Calculated properties

Formula & System & Method & Remark & Nuclear quadrupole coupling constant C_Q of ¹⁷O [MHz] \\
\hline
amorphous InGaZnO4 (cooled at 3 K/ps) & O atom (bonded to 2 In and 2 Zn; 2.92 Å from the defect) at interstitial H (charge -1; as a hydroxyl; nearest metals Zn at 2.3 Å, Ga at 2.3 Å, In at 2.5 Å, Ga at 2.8 Å and In at 2.8 Å) & LAK on r²SCAN geometries & such values missed their lab check; a learned potential made the glass; it may ionize in a larger cell; metals trap two of the electrons, and in HSE06 such forms are almost never as stable as charge +1 & -1.97 \\